Computed values

Task: estimate the r2SCAN+rVV10 with HSE06 band edges result for cubic YNiBi(110)/zinc-blende AlSb(110).
Answer: valence band lineup (YNiBi measured from AlSb) 1.09 eV and conduction band lineup (YNiBi measured from AlSb) -0.25 eV

Q: What does r2SCAN with HSE06 band edges give for crystalline AgW in contact with a-Al2O3, interfacial oxygen 4.5 nm⁻² (remark: a learned potential made the glass; doubtful)?
A: The p-type SBH is 3.62 eV.

Q: What does r2SCAN+rVV10 give for the monoclinic ZrS3(001)/half-Heusler HoNiSb(110) interface?
A: The work of separation is 1.33 J/m^2, the minimum interfacial distance is 2.23 Å and the interface dipole is 1.27 eV.

Q: What does r2SCAN+rVV10 give for the tetragonal Ta2Ni(211)/antifluorite Mg2Si(110) interface (remark: this method failed a lab check: work of separation)?
A: The work of separation is 3.08 J/m^2.

Q: What does HSE06 + SOC give for the Al0.9375Ga0.0625As0.8125P0.1875–In0.25Ga0.75As0.5P0.5 heterointerface on GaAs(001)?
A: The conduction band lineup (In0.25Ga0.75As0.5P0.5 measured from Al0.9375Ga0.0625As0.8125P0.1875) is -0.010 eV, the valence band lineup (Al0.9375Ga0.0625As0.8125P0.1875 measured from In0.25Ga0.75As0.5P0.5) is -0.390 eV, the calculated energy gap of Al0.9375Ga0.0625As0.8125P0.1875 is 1.956 eV and the calculated energy gap of In0.25Ga0.75As0.5P0.5 is 1.556 eV.

Q: What does DFT (r2SCAN) give for Co3Tl in contact with a-ZrO2 (remark: a learned potential made the glass; this method failed a lab check: effective work function on HfO₂)?
A: The effective work function is 4.167 eV.

Q: What does DFT (r2SCAN) give for YIr2 on AlGaN2(0001)?
A: The specific interfacial energy is 1.05 J/m^2.

Task: estimate the r2SCAN+rVV10 result for the tetragonal CdSnP2(100)/tetragonal InGaAs2(001) [zincblende (100)] interface, fit 3.
Answer: minimum distance across the interface 2.34 Å